{"formula": "CaCuSi2", "sg": "P21/m", "xc": "DFT (r2SCAN)", "optical reflectivity R at 450 nm [%]": 48, "optical reflectivity R at 550 nm [%]": 46, "optical reflectivity R at 633 nm [%]": 45, "optical reflectivity R at 650 nm [%]": 45}
{"formula": "BaCs2O12Os3", "sg": "R-3m", "xc": "DFT (r2SCAN)", "optical reflectivity R at 450 nm [%]": 32, "optical reflectivity R at 550 nm [%]": 20, "optical reflectivity R at 633 nm [%]": 14, "optical reflectivity R at 650 nm [%]": 13}
{"formula": "Al4GeLa2Pd3", "sg": "P-4m2", "xc": "DFT (r2SCAN)", "optical reflectivity R at 450 nm [%]": 54, "optical reflectivity R at 550 nm [%]": 56, "optical reflectivity R at 633 nm [%]": 56, "optical reflectivity R at 650 nm [%]": 56}
{"formula": "CuGa2Pd", "sg": "P4/mmm", "xc": "DFT (r2SCAN)", "optical reflectivity R at 450 nm [%]": 64, "optical reflectivity R at 550 nm [%]": 68, "optical reflectivity R at 633 nm [%]": 70, "optical reflectivity R at 650 nm [%]": 71}
{"formula": "Ru4Si3Ti", "sg": "Pmmm", "xc": "DFT (r2SCAN)", "optical reflectivity R at 450 nm [%]": 49, "optical reflectivity R at 550 nm [%]": 48, "optical reflectivity R at 633 nm [%]": 48, "optical reflectivity R at 650 nm [%]": 48}
{"formula": "AlFeTi2", "sg": "P4/mmm", "xc": "DFT (r2SCAN)", "optical reflectivity R at 450 nm [%]": 55, "optical reflectivity R at 550 nm [%]": 54, "optical reflectivity R at 633 nm [%]": 52, "optical reflectivity R at 650 nm [%]": 52}
{"formula": "Ba3AlSb2O9", "sg": "P-3m1", "xc": "DFT (r2SCAN)", "optical reflectivity R at 450 nm [%]": 8, "optical reflectivity R at 550 nm [%]": 11, "optical reflectivity R at 633 nm [%]": 11, "optical reflectivity R at 650 nm [%]": 10}
{"formula": "AsGe2Zr5", "sg": "I4/mcm", "xc": "DFT (r2SCAN)", "optical reflectivity R at 450 nm [%]": 45, "optical reflectivity R at 550 nm [%]": 46, "optical reflectivity R at 633 nm [%]": 46, "optical reflectivity R at 650 nm [%]": 47}